Computed values

Q: What does HSE06-D3//r2SCAN+rVV10 give for W(NtBu)2(NMe2)2 adsorbed on amorphous HfO2 with 6.7 OH per nm² (coverage 0.42 per nm², intact) (remark: not checked against measurements; one small patch, and a learned potential made the glass; at best metastable, as a reacted form is lower in r2SCAN+rVV10)?
A: The electronic adsorption energy ΔE_ads, exothermic negative is -1.77 eV.

Task: estimate the optB88-vdW//rev-vdW-DF2 result for Ru(chd)(CO)3 adsorbed on Ru(0001) precovered with 7.5 CO per nm² (1.59 nm² cell, chd: 1,3-cyclohexadiene) (remark: the same calculation in rev-vdW-DF2 missed its lab check on clean surfaces).
Answer: adsorbate binding energy (negative = attractive) -3.03 eV and E_ads − E_ads(clean surface), positive if weaker 0.41 eV

Task: estimate the r2SCAN+rVV10 result for N2O on amorphous Si3N4 bearing NH2 and NH at 4.3 and 4.3 per nm², respectively (molecular adsorption, coverage 0.86 nm⁻²) (remark: not checked against measurements; one small patch, and a learned potential made the glass; the surface is metastable, as it has a lower form).
Answer: electronic adsorption energy ΔE_ads, exothermic negative -0.39 eV

Task: estimate the rev-vdW-DF2 result for Al(CH3)3 adsorbed on the Mo(110) surface (remark: this method missed its lab check; some starts fell apart, so it may be short-lived).
Answer: adsorbate binding energy (negative = attractive) -1.86 eV and formation energy relative to Al(s), CH4(g) and H2(g) 0.15 eV